DFT results

Q: What does CCSD(T)//ωB97X-D3(BJ) give for dissociative electron ionisation of an isolated ZrCl2Br molecule into ZrClBr⁺, atomic chlorine and 2 outgoing electrons (remark: not checked against measurements)?
A: The thermochemical reaction threshold ΔE(0 K) is 12.48 eV.

Task: estimate the LAK on r2SCAN geometries result for an In atom (bonded to 5 O at 2.08 to 2.33 Å) in amorphous In-Ga-Zn oxide (In:Ga:Zn = 10:1:1) (defect-free, quenched sample 1) (remark: such values missed their lab check, which had only other elements; a learned potential made the glass).
Answer: ¹¹⁵In nuclear quadrupole coupling constant (C_Q) 345 MHz

Task: estimate the DFT (PBEsol) result for graphene-supported Ir_2 cluster (most stable cluster geometry obtained, surface reaction not included) (remark: the same calculation in r2SCAN+rVV10 missed its lab check).
Answer: energy per atom to break the cluster up completely into isolated adatoms on the surface 1.75 eV, detachment energy of one atom to an isolated adatom 3.51 eV, E_form per atom (vs. bulk metal) 4.80 eV and energy released per atom on forming the adsorbed cluster from free gas-phase atoms (positive if exothermic) 3.57 eV

Task: estimate the one-shot HSE06 on r2SCAN+rVV10 orbitals and geometries result for a free-standing (100) film of 6 cation layers cut from rutile (P42/mnm) SnO2 (bare) (remark: not checked against measurements; the k-mesh can miss a band edge).
Answer: VBM depth below the mean vacuum level of the two faces 9.21 eV

Q: What does PBEsol ΔSCF on r2SCAN geometries give for the O–W complex (O_i–W_Hf) in HfZrO4 (space group Pc) (polar orthorhombic phase, Hf and Zr in alternate (001) planes, charge 0, on the O site with 2 Hf at 2.04 to 2.13 Å and 1 Zr at 2.17 Å, atom: O with 1 W at 1.84 Å, 1 O at 2.29 Å and 2 Zr at 2.39 to 2.40 Å, part of the defect) (remark: such values missed their lab check)?
A: The O 1s core-level binding energy shift relative to the average over O sites in the perfect crystal is -0.09 eV.

Q: What does rev-vdW-DF2//PBE0-D3(BJ) give for the gas-phase reaction (CH3)3CNH2 → CH3C(CH2)CH3 + NH3 (remark: not checked against measurements)?
A: The enthalpy of reaction at 298 K is 56.5 kJ/mol.

Q: What does r2SCAN meta-GGA give for asymmetric Σ33 CSL boundary in bcc Mo with interstitial C, planes (-2 -13 5)/(-3 -3 2), misorientation 33.6° (76 sites prescreened with a machine-learned potential, this one at rank 16 from the most stable, 0.72 solute atoms per square nanometre)?
A: The minimum C–Mo separation is 2.10 Å, the Bader charge on the carbon solute is -1.51 e and the atomic volume of the C solute (Voronoi) is 10.2 Å3.

Task: estimate the transition-state theory on r2SCAN+rVV10 result for the reaction Ru(tmm)(CO)3 → Ru(tmm)(CO)2* + CO (Ru(tmm)(CO)3 = tricarbonyl(trimethylenemethane)ruthenium) on (101) surface of α-cristobalite SiO2 with an areal chlorine density of 4.9 nm⁻² (cell footprint 1.63 nm², gas pressure set to 10 Pa) (remark: this method missed its lab check on sticking probabilities).
Answer: Arrhenius E_a of the reaction from the adsorbed state at 250 °C 1.85 eV, log10 A (s⁻¹), reaction from the adsorbed state, 250 °C 14.3, base-10 logarithm of the unimolecular rate constant from the adsorbed state in s⁻¹ at 250 °C -3.6, base-10 logarithm of the reverse rate coefficient in s⁻¹ at 250 °C 10.3 and base-10 logarithm of the reactive sticking coefficient, 250 °C -17.2

Task: estimate the DFT (PBEsol) result for Zr-doped wurtzite AlN with Zr on 6.25% of cation sites and charge-compensating vacancies on 2.08% of cation sites ((0001)-oriented film at -2% biaxial strain, single Al44Zr3N48 special quasirandom structure) (remark: not checked against measurements).
Answer: static dielectric constant perpendicular to c at fixed strain 8.65 and ε_33^S (static) 12.46

Q: What does ωB97M-V/C-PCM//B3LYP-D4 give for the transformation of H2O plus Si(OH)3(SiH2OH) into SiH3(OH) plus Si(OH)4 under aqueous conditions (1 M undissociated species in pure water, implicit solvent only) (remark: checked against only a few measurements)?
A: The ΔG at 25 °C is -142.7 kJ/mol.

Q: What does r2SCAN+rVV10 give for a self-supporting (110)-cut sheet of tetragonal anatase (I41/amd) TiO2 made up of 4 layers of cations (bare surfaces) (remark: not checked against measurements)?
A: The interlayer spacing between cation layers 1 and 2 (numbered from the surface, averaged over both faces) is 0.654 Å and the interlayer spacing between cation layers 2 and 3 (numbered from the surface, averaged over both faces) is 1.940 Å.

Q: What does transition-state theory on r2SCAN+rVV10 give for the reaction O-H* + Hf(MeCp)2Me(OMe) → O-Hf(MeCp)2(OMe)* + CH4 (Hf(MeCp)2Me(OMe) = methoxo(methyl)bis(methylcyclopentadienyl)hafnium) at a full inhibitor layer of acetylacetone (enol) (bound by Hacac + OH* → C5H7O2* + H2O; 3.3 per nm²) on amorphous HfO2 with 6.7 OH per nm² (1.19 nm² cell, gas at 10 Pa) (remark: not checked against measurements; a higher saddle may lie on the way; a spectator ligand has slipped on or left its metal; a surface atom is drawn up, over an unknown barrier; an unconfirmed saddle; one patch of a glass that a learned potential made; with estimated vibrations)?
A: The log10 A (s⁻¹), reaction from the adsorbed state, 250 °C is 10.1 and the base-10 logarithm of the unimolecular rate constant from the adsorbed state in s⁻¹ at 250 °C is -16.4.

Task: estimate the r2SCAN meta-GGA result for Si dangling bond back-bonded to two Si and one O near the Al2O3/Si(001) interface (0.6 Å into the Si from interface 1, the upper (001) face of Si against Al2O3, total charge +1, reaction: Si-H + H in a bond of the channel → bare Si + H2) (remark: one path at one site in one model; an end point may not be fully relaxed; the same calculation in HSE06 missed its lab check).
Answer: initial-state energy E_IS referenced to an isolated neutral DB, H2(g) and a hole at the silicon valence band edge -0.31 eV

Task: estimate the r2SCAN meta-GGA result for Sn substituting for Zn in zinc-blende ZnS (space group F-43m) (N↑ − N↓ equivalent to 1 μB at q = +1 and 0 μB at q = 0) (remark: such energies were too low in their lab check).
Answer: photon energy of vertical emission on electron capture at charge +1, if radiative 0.80 eV, optical ionization energy (vertical) for electron detrapping from charge 0 1.85 eV, E_em for hole capture at q = 0 (vertical, if radiative) 0.86 eV and E_opt (vertical), hole photoionization to the valence band from charge +1 1.91 eV

Q: What does r2SCAN meta-GGA give for an N dangling bond (backed by two Si) near the interface of Si3N4 on Si(001) (0.7 Å into the Si from interface 1) (remark: one site in one model; shallow levels aren't counted)?
A: The equilibrium charge state for any Fermi level position in the Si gap is -1 e.

Task: estimate the HSE06 ΔSCF on r2SCAN geometries result for a Ga atom (neighbours O at 1.87, 1.90, 1.91, 1.96 and 1.99 Å; nearest metal Ga at 2.88 Å) in Ga2O3 in the amorphous state (no defects, quench #2) (remark: not checked against measurements; a learned potential made the glass).
Answer: Ga 2p core-level shift (CLS) from the mean Ga binding energy in the pristine film -0.06 eV

Task: estimate the PBEsol + Boltzmann transport with a constant mean free path result for NiAs-type CuSn (crystal structure from r2SCAN) (remark: the same calculation in r2SCAN missed its lab check).
Answer: ordinary Hall coefficient for B ∥ a and ω_cτ ≪ 1 at 295 K (R_H < 0 for electrons) -0.466 ×10⁻¹⁰ m³/C, low-field ordinary Hall coeff. (295 K, B ∥ c, n-type negative) -0.980 ×10⁻¹⁰ m³/C and direction-averaged ordinary low-field Hall coefficient R_H at 295 K (negative for electrons) -0.637 ×10⁻¹⁰ m³/C

Q: What does LAK on r2SCAN geometries give for β-Ga2O3:W (C2/m, [W] = 9.5×10²⁰ cm⁻³, on 2.5% of Ga sites) (ordered neutral dopants, site CN = 6 (O neighbors), undoped-host lattice (r2SCAN), w/o SOC) (remark: not checked against measurements; dopant states pin the Fermi level, so the carrier count is an estimate)?
A: The calculated average majority-spin in-gap impurity band energy relative to the VBM is 2.95 eV, the calculated energy of the in-gap impurity band bottom in the majority-spin channel with respect to the valence band edge is 2.93 eV, the calculated highest energy of the dopant-induced gap band in the majority spin channel with respect to the VBM is 2.95 eV, the degree of filling of the spin-majority impurity band in the forbidden gap is 100 %, the dopant (W) contribution to the spin-majority defect band in the gap is 80 % and the weight on the first coordination shell of W of the majority-spin impurity band (IB) within the bandgap is 9 %.

Task: estimate the r2SCAN meta-GGA result for a-HfO2/a-InGaZn4O7 interface with a nearby oxygen vacancy (5.5 Å into the amorphous HfO2 from interface 2, total charge +2, reaction: H in the O vacancy + H on a nearby anion → the vacancy + H2) (remark: one path at one site in one model; the H2 is bound to the site; more than one step, with one saddle converged; the reactants have a lower arrangement; only H's modes are counted; not checked against measurements).
Answer: ΔZPE of the forward barrier for H -0.139 eV, zero-point vibrational energy (ZPVE) correction to the forward barrier height, deuterium case -0.098 eV, ΔZPE of the reverse barrier with hydrogen -0.082 eV, zero-point energy correction to the reverse barrier for deuterium -0.058 eV, zero-point energy correction to the reaction energy, with hydrogen -0.057 eV and ΔZPE of reaction for D -0.040 eV

Q: What does harmonic transition-state theory on RPBE//rev-vdW-DF2 give for the reaction Co(CO)3(NO)* → Co(CO)2(NO)* + CO* on Al/Co-terminated CoAl(110)?
A: The log10(k_f/s⁻¹) at 200 °C is 11.9, the log10(k_f/s⁻¹) at 300 °C is 11.9, the log10(k_f/s⁻¹) at 400 °C is 12.0, the log₁₀(k_−1/s⁻¹), reverse step, per site with θ = 1 for each reacting adsorbate, T = 300 °C is -4.5 and the log10 of the reaction probability per gas-surface collision at 300 °C is 0.0.

Task: estimate the DFT-LDA result for wz-Al0.75Sc0.25N with a cation-site Y concentration of 8.33% ((0001)-oriented film at -2% biaxial strain, single Al32Sc12Y4N48 special quasirandom structure) (remark: not checked against measurements).
Answer: lattice parameter a 3.200 Å and c-axis length 5.084 Å

Q: What does LDA + Kubo-Greenwood on PBEsol geometries give for ruthenium atoms randomly occupying rhodium lattice sites in RhAl (space group Pm-3m) (mean over directions with stationary atoms, defect-to-lattice-site ratio 6.1:100, or 12% of the rhodium positions) (remark: not checked against measurements; over 15% unsure, as the sampled cells differ; the extrapolation to zero broadening is over 20% unsure; the cells have too few levels near the Fermi level for a sure extrapolation)?
A: The ρ_0 is 9.1 μΩ·cm and the residual resistivity per unit defect concentration is 1.5 μΩ cm per % of sites.

Task: estimate the r2SCAN+rVV10 result for bis(ethylcyclopentadienyl)ruthenium adsorbed on a full inhibitor layer of butylphosphonic acid (bound by BuPO3H2 → PC4H10O3* + ½ H2; 5.4 per nm²), less one molecule per cell, on bare Cu(111) slab (cell footprint 1.48 nm²) (remark: not checked against measurements; the reference layer relaxed to a lower form).
Answer: adsorption energy for molecular (undissociated) adsorption, negative if favorable -0.53 eV

Q: What does r2SCAN ΔSCF on r2SCAN+rVV10 geometries give for a Si atom (bonded to 3 H and N, and to 2 Ni of the surface) of intact adsorbed trisilylamine on clean NiSi(010) surface (indexed in Pnma with b as the shortest axis) (adsorbed at an areal density of 0.89/nm²) (remark: not checked against measurements; the thin slab distorts; the surface is metastable, as it has a lower form; partly dissociated, with a bond stretched by over 18%; at best metastable, as a reacted form is lower)?
A: The Si 2p3/2 core-electron binding energy shift (ΔCEBE) relative to Si attached to 3 H and N in an isolated SiH3(NSi2H6) molecule, once the adsorbate-free surface's work function is added is -1.33 eV, the initial-state part of the Si 2p3/2 shift (relative to Si bonded to 3 H and N in gaseous SiH3(NSi2H6), after adding the adsorbate-free surface's work function) is 1.66 eV and the final-state (screening) part of the Si 2p3/2 shift (relative to Si bonded to 3 H and N in gaseous SiH3(NSi2H6), after adding the adsorbate-free surface's work function) is -2.99 eV.

Q: What does ωB97M(2) with measured sublimation enthalpies give for the reaction Ir(EtCp)(chd)(g) + 69/2 H2O2(g) → Ir(s) + 13 CO2(g) + 43 H2O(g) (chd: 1,3-cyclohexadiene) (remark: the same calculation in ωB97M-V missed its lab check)?
A: The change in enthalpy on reaction, ΔH, at 298 K is -113.71 eV.

Q: What does r2SCAN meta-GGA give for N on Si's site in β-Si3N4 (space group P63/m) (net spin 1 μB at charge -2 and 0 μB at charge -3) (remark: this method missed its lab check)?
A: The transition level ε(3−/2−) measured from the VBM is 3.23 eV and the transition level ε(3−/2−) measured down from the CBM is 1.76 eV.

Task: estimate the HSE06 on r2SCAN+rVV10 geometries result for wz-AlN with a cation-site B concentration of 4.17% ((0001)-oriented film at 0% biaxial strain, single Al46B2N48 special quasirandom structure) (remark: this method missed its lab check).
Answer: calculated E_g (counting any defect levels) 5.66 eV

Q: What does r2SCAN+rVV10//rev-vdW-DF2 give for the reaction CH* → C* + H* on Co(0001) (remark: the same calculation in rev-vdW-DF2 missed its lab check)?
A: The activation barrier relative to the adsorbed reactant is 1.22 eV.

Task: estimate the HSE06-D3(BJ)//r2SCAN+rVV10 result for the reaction SiH2Cl2(g) → SiH2Cl* + Cl* (dissociative adsorption) at two bonded surface atoms (bare Ge and bare Ge) on otherwise H-covered Si(110) (1.25 nm² cell) (remark: r2SCAN+rVV10 missed its lab check on barriers).
Answer: E_a (relative to the adsorbed state) 0.38 eV, transition state energy with respect to the isolated reactants -0.12 eV, reverse reaction barrier 1.71 eV and max(E_j − E_i) over all states i and later states j of the reaction path 0.38 eV

Task: estimate the ωB97M-V//ωB97X-D3(BJ) result for the gas-phase ion-pair formation e⁻ + SiMe2(NCO) → SiMe2⁺ + NCO⁻ + e⁻ (remark: not checked against measurements).
Answer: thermochemical reaction threshold ΔE(0 K) 8.20 eV

Task: estimate the r2SCAN+rVV10 result for a w-Zn0.67Mg0.33O(0001) capacitor (Pt(111) electrodes, shorted, V = 0) (8 cation layers thick, ordered alloy with minority cations in zigzag chains, fcc Pt strained to match the film, abrupt interfaces, single domain) (remark: not checked against measurements).
Answer: lowest eigenvalue of the in-plane strain tensor of the electrode matched to the film (tension positive) 0.8 % and upper principal value of the electrode's lattice-mismatch strain when fitted to the film (positive if stretched) 0.8 %

Task: estimate the PBE0-D3(BJ)/SMD//B3LYP-D4 with no outer waters and a literature proton hydration energy result for the aqueous half-reaction [Co(C2H4NO2)(H2O)4]²⁺ + e⁻ ⇌ [Co(C2H4NO2)(H2O)4]⁺ (ligand, in any protonation state: glycinate) (remark: the same calculation in ωB97M-V/SMD missed its lab check; the method's mean absolute error on like measurements is 0.38 V).
Answer: E°_red (vs. SHE) 1.85 V